1. aqueous-phase ligand exchange equilibrium [Cr(H2O)6]³⁺ + C2H3N3 ⇄ [Cr(C2H3N3)(H2O)5]³⁺ + H2O, ligand, in any protonation state: 1,2,4-triazole: ωB97M-V/C-PCM//B3LYP-D4 with no outer waters (remark: the same calculation in ωB97M-V/SMD missed its lab check) common logarithm of the equilibrium binding constant at 25 °C 6.6
2. anation of aqueous [PdCl2(H2O)2] by Cl⁻ to give [PdCl3(H2O)]⁻ and H2O: ωB97M-V/SMD//B3LYP-D4 with 12 explicit outer waters (remark: this method missed its lab check; the method's mean absolute error on like measurements is 1.8 log units) common logarithm of the equilibrium binding constant at 25 °C 2.6, standard reaction free energy ΔG° at 25 °C -14.7 kJ/mol
3. the aqueous equilibrium [Mg(H2O)6]²⁺ + F⁻ ⇌ [MgF(H2O)5]⁺ + H2O: PBE0-D3(BJ)/SMD//B3LYP-D4 with no outer waters (remark: the same calculation in ωB97M-V/SMD missed its lab check; the method's mean absolute error on like measurements is 8.8 log units) common logarithm of the equilibrium binding constant at 25 °C 13.7
4. ligand substitution in aqueous medium according to [Cu(H3SiO4)(H2O)5]⁺ + H3SiO4⁻ → [Cu(H3SiO4)2(H2O)3] + 2 H2O, ligand, in any protonation state: silicate: PBE0-D3(BJ)/SMD//B3LYP-D4 with 12 explicit outer waters (remark: the same calculation in ωB97M-V/SMD missed its lab check; the method's mean absolute error on like measurements is 2.2 log units) common logarithm of the equilibrium binding constant at 25 °C 1.5
5. conversion of [Sr(H2O)9]²⁺ to [SrCl(H2O)7]⁺ in water by uptake of one Cl⁻ ion and loss of 2 H2O: ωB97M-V/SMD//B3LYP-D4 with 12 explicit outer waters (remark: this method missed its lab check; the method's mean absolute error on like measurements is 1.8 log units) common logarithm of the equilibrium binding constant at 25 °C -1.6, standard reaction free energy ΔG° at 25 °C 9.0 kJ/mol
6. [Fe(H2O)6]^3+ + C4H5NO4^2- = [Fe(C4H5NO4)(H2O)3]^+ + 3 H2O (aqueous), ligand, in any protonation state: iminodiacetate: ωB97M-V/C-PCM//B3LYP-D4 with no outer waters (remark: the same calculation in ωB97M-V/SMD missed its lab check) common logarithm of the equilibrium binding constant at 25 °C 50.2
7. the aqueous equilibrium [In(HO2)2(H2O)5]⁺ + HO2⁻ ⇌ [In(HO2)3(H2O)3] + 2 H2O, ligand, in any protonation state: peroxide: r2SCAN-D4/SMD//B3LYP-D4 with no outer waters (remark: the same calculation in ωB97M-V/SMD missed its lab check; the method's mean absolute error on like measurements is 8.8 log units) common logarithm of the equilibrium binding constant at 25 °C 15.9
8. the aqueous equilibrium [Mo(H2O)6]³⁺ + F⁻ ⇌ [MoF(H2O)5]²⁺ + H2O: ωB97M-V/SMD//B3LYP-D4 with no outer waters (remark: this method missed its lab check; the method's mean absolute error on like measurements is 8.1 log units) common logarithm of the equilibrium binding constant at 25 °C 22.0, standard reaction free energy ΔG° at 25 °C -125.5 kJ/mol
9. the aqueous equilibrium [Au(H2O)2]⁺ + NH2OH ⇌ [Au(NH2OH)(H2O)]⁺ + H2O, ligand, in any protonation state: hydroxylamine: ωB97M-V/SMD//B3LYP-D4 with 12 explicit outer waters plus a DLPNO-CCSD(T) correction found without them (remark: the same calculation in ωB97M-V/SMD missed its lab check; the method's mean absolute error on like measurements is 2.3 log units) common logarithm of the equilibrium binding constant at 25 °C 10.7
10. aqueous-phase ligand exchange [Cu(H2O)6]²⁺ + NCS⁻ → [Cu(NCS)(H2O)5]⁺ + H2O, ligand, in any protonation state: thiocyanate: r2SCAN-D4/SMD//B3LYP-D4 with 12 explicit outer waters (remark: the same calculation in ωB97M-V/SMD missed its lab check; the method's mean absolute error on like measurements is 1.9 log units) common logarithm of the equilibrium binding constant at 25 °C 3.9
11. ligand substitution in aqueous medium according to [Zn(C2H4NO2)(H2O)4]⁺ + C2H4NO2⁻ → [Zn(C2H4NO2)2(H2O)2] + 2 H2O, ligand, in any protonation state: glycinate: ωB97M-V/SMD//B3LYP-D4 with no outer waters (remark: this method missed its lab check; the method's mean absolute error on like measurements is 8.1 log units) common logarithm of the equilibrium binding constant at 25 °C 11.0, standard reaction free energy ΔG° at 25 °C -63.0 kJ/mol
12. [YF5(H2O)]²⁻(aq) + F⁻(aq) ⇌ [YF6]³⁻(aq) + H2O: LC-ωPBE-D3(BJ)/SMD//B3LYP-D4 with no outer waters (remark: the same calculation in ωB97M-V/SMD missed its lab check; the method's mean absolute error on like measurements is 8.8 log units) common logarithm of the equilibrium binding constant at 25 °C 7.2
13. aqueous-phase complex formation equilibrium [Ru(H2O)6]³⁺ + CHN4⁻ ⇄ [Ru(CH2N4)(OH)(H2O)4]²⁺ + H2O, ligand, in any protonation state: tetrazolate: ωB97M-V/C-PCM//B3LYP-D4 with no outer waters (remark: the same calculation in ωB97M-V/SMD missed its lab check) common logarithm of the equilibrium binding constant at 25 °C 29.3
14. [Ni(H2O)6]²⁺ + C6H15NO3 = [Ni(C6H15NO3)(H2O)2]²⁺ + 4 H2O (aqueous), ligand, in any protonation state: triethanolamine: PBE0-D3(BJ)/SMD//B3LYP-D4 with no outer waters (remark: the same calculation in ωB97M-V/SMD missed its lab check; the method's mean absolute error on like measurements is 8.8 log units) common logarithm of the equilibrium binding constant at 25 °C 11.4
15. aqueous complexation reaction [Cu(H2O)6]2+ + CH4N2S = [Cu(CH4N2S)(H2O)5]2+ + H2O, ligand, in any protonation state: thiourea: r2SCAN-D4/SMD//B3LYP-D4 with no outer waters (remark: the same calculation in ωB97M-V/SMD missed its lab check; the method's mean absolute error on like measurements is 8.8 log units; a structure keeps a stray imaginary mode) common logarithm of the equilibrium binding constant at 25 °C 5.1
16. the aqueous equilibrium [Zn(H2O)6]²⁺ + HS⁻ ⇌ [Zn(HS)(H2O)4]⁺ + 2 H2O, ligand, in any protonation state: sulfide: PBE0-D3(BJ)/SMD//B3LYP-D4 with no outer waters (remark: the same calculation in ωB97M-V/SMD missed its lab check; the method's mean absolute error on like measurements is 8.8 log units) common logarithm of the equilibrium binding constant at 25 °C 14.4
17. the aqueous equilibrium [Co(H2O)6]²⁺ + C2H4O7P2⁴⁻ ⇌ [Co(C2H4O7P2)(H2O)4]²⁻ + 2 H2O, ligand, in any protonation state: 1-hydroxyethane-1,1-diphosphonate: PBE0-D3(BJ)/SMD//B3LYP-D4 with no outer waters (remark: the same calculation in ωB97M-V/SMD missed its lab check; the method's mean absolute error on like measurements is 8.8 log units) common logarithm of the equilibrium binding constant at 25 °C 30.1
18. [Co(H2O)6]^3+ + C3H2O4^2- = [Co(C3H2O4)(H2O)4]^+ + 2 H2O (aqueous), ligand, in any protonation state: malonate: DLPNO-CCSD(T)/CBS//B3LYP-D4 plus ωB97M-V/SMD solvation with no outer waters (remark: the same calculation in ωB97M-V/SMD missed its lab check; the method's mean absolute error on like measurements is 9.5 log units) common logarithm of the equilibrium binding constant at 25 °C 35.1
19. aqueous-phase complexation of [PtCl3(H2O)]⁻ with Cl⁻ yielding [PtCl4]²⁻ and H2O: PBE0-D3(BJ)/SMD//B3LYP-D4 with 12 explicit outer waters (remark: the same calculation in ωB97M-V/SMD missed its lab check; the method's mean absolute error on like measurements is 2.2 log units) common logarithm of the equilibrium binding constant at 25 °C -0.1
20. the aqueous equilibrium [CeF5(H2O)2]⁻ + F⁻ ⇌ [CeF6]²⁻ + 2 H2O: LC-ωPBE-D3(BJ)/SMD//B3LYP-D4 with no outer waters (remark: the same calculation in ωB97M-V/SMD missed its lab check; the method's mean absolute error on like measurements is 8.8 log units) common logarithm of the equilibrium binding constant at 25 °C 16.2
21. ligand substitution in aqueous medium according to [Zn(HO2)(H2O)5]⁺ + HO2⁻ → [Zn(HO2)2(H2O)3] + 2 H2O, ligand, in any protonation state: peroxide: ωB97M-V/SMD//B3LYP-D4 with no outer waters (remark: this method missed its lab check; the method's mean absolute error on like measurements is 8.1 log units) common logarithm of the equilibrium binding constant at 25 °C 9.5, standard reaction free energy ΔG° at 25 °C -54.0 kJ/mol
22. aqueous complexation reaction [Fe(H2O)6]2+ + C3H4N2 = [Fe(C3H4N2)(H2O)5]2+ + H2O, ligand, in any protonation state: pyrazole: PBE0-D3(BJ)/SMD//B3LYP-D4 with 12 explicit outer waters (remark: the same calculation in ωB97M-V/SMD missed its lab check; the method's mean absolute error on like measurements is 2.2 log units) common logarithm of the equilibrium binding constant at 25 °C 3.0
23. the aqueous equilibrium [Au(H2O)2]⁺ + C2H3O2⁻ ⇌ [Au(C2H3O2)(H2O)] + H2O, ligand, in any protonation state: acetate: ωB97M-V/SMD//B3LYP-D4 with 12 explicit outer waters (remark: this method missed its lab check; the method's mean absolute error on like measurements is 1.8 log units) common logarithm of the equilibrium binding constant at 25 °C 4.8, standard reaction free energy ΔG° at 25 °C -27.5 kJ/mol
24. aqueous-phase ligand exchange equilibrium [Fe(H2O)6]³⁺ + C3H10N2 ⇄ [Fe(C3H11N2)(OH)(H2O)4]³⁺ + H2O, ligand, in any protonation state: 1,3-diaminopropane: r2SCAN-D4/SMD//B3LYP-D4 with 12 explicit outer waters (remark: the same calculation in ωB97M-V/SMD missed its lab check; the method's mean absolute error on like measurements is 1.9 log units) common logarithm of the equilibrium binding constant at 25 °C 9.5